Simulation summary

Q: What does GGA-PBE give for the (110) surface of IrO2 [P42/mnm] (6.4 Å film)?
A: The mean nearest-neighbor separation is 1.971 Å, the height difference between the highest and lowest nuclei in the film is 5.718 Å and the minimum distance between any two atoms is 1.947 Å.

Q: What does GGA-PBEsol give for the (11-20) surface of BaLu2Zr [P-6m2] (5.2 Å film)?
A: The mean nearest-neighbor separation is 3.240 Å, the height difference between the highest and lowest nuclei in the film is 5.169 Å and the minimum distance between any two atoms is 2.885 Å.

Task: estimate the GGA-PBEsol result for the CdInAlO$_4$ (11$\bar{2}$0) surface [No. 160] (8.3 Å thin film).
Answer: mean nearest-neighbor separation 1.969 Å, height difference between the highest and lowest nuclei in the film 7.290 Å and minimum distance between any two atoms 1.780 Å

Task: estimate the GGA-PBE result for the Cu$_2$As (001) surface [No. 129] (5.9 Å thin film).
Answer: mean nearest-neighbor separation 2.588 Å, height difference between the highest and lowest nuclei in the film 3.734 Å and minimum distance between any two atoms 2.546 Å

Task: estimate the GGA-PBEsol result for the Heusler ZrCo$_2$Sn (110) surface (8.8 Å thin film).
Answer: mean nearest-neighbor separation 2.558 Å, height difference between the highest and lowest nuclei in the film 6.854 Å and minimum distance between any two atoms 2.471 Å

Task: estimate the GGA-PBEsol result for the hexagonal Pd$_2$Ge (10$\bar{1}$0) surface (17.3 Å thin film).
Answer: mean nearest-neighbor separation 2.496 Å, height difference between the highest and lowest nuclei in the film 15.67 Å and minimum distance between any two atoms 2.413 Å

Task: estimate the GGA-PBE result for the InGa$_2$Al$_2$Sb$_5$ (11$\bar{2}$0) surface [No. 160] (8.9 Å thin film).
Answer: mean nearest-neighbor separation 2.702 Å, height difference between the highest and lowest nuclei in the film 7.807 Å and minimum distance between any two atoms 2.669 Å

Task: estimate the GGA-PBEsol result for a thin film exposing the (111) face of Au (thickness ≈ 12 Å, Ag substituted for the outermost Au).
Answer: mean nearest-neighbor separation 2.868 Å and d$_{NN}$ between a substituted site and the rest of the film 2.864 Å